Simulation summary

formula & symmetry & case & method & remark & m$_{e}$* [m_e] & measured \\
\hline
AlSnO3 & P-31m & - & vdW-DF3-opt1 & - & 0.32 & - \\
Al$_{2}$S$_{3}$ & #109 & - & mBJ+SOC & - & 0.48 & - \\
InCsSe & #129 & - & DFT-r2SCAN & - & 0.48 & - \\
C6H8N2O2 & P21/c & -1.2% biaxial strain in the (001) plane & rVV10 & doubtful: the cell may not be fully relaxed & 2.42 & - \\
alpha-B & R-3m & - & DFT-HSE06 & - & 1.18 & B (β-rhombohedral, R-3m): electron mass 4.5 m_e \\
NaCs$_{2}$NF$_{6}$ & #225 & - & SCAN+rVV10 & - & 1.54 & - \\
Sr2In3GaO8 & R-3m & - & DFT-r2SCAN & - & 0.30 & - \\
R-Nb$_{2}$O$_{5}$ & - & +1.2% uniaxial deformation along [001] & GLLB-SC & - & 0.83 & Nb2O5 (α): electron mass 4 m_e (oxygen-deficient, n-type, Seebeck effect) \\
C$_{3}$H$_{5}$N$_{9}$ & #2 & - & r²SCAN+D3(BJ) & - & 2.35 & - \\
PtSnS$_{4}$ & #115 & - & MVS & - & 0.64 & - \\
Sn$_{2}$RbCsO$_{3}$ & #166 & +1.2% shear deformation between [1$\bar{1}$00] and [0001] & DFT-r2SCAN & - & 0.32 & - \\
C$_{13}$H$_{6}$S$_{12}$ & #2 & - & r²SCAN+D4 & - & 2.66 & - \\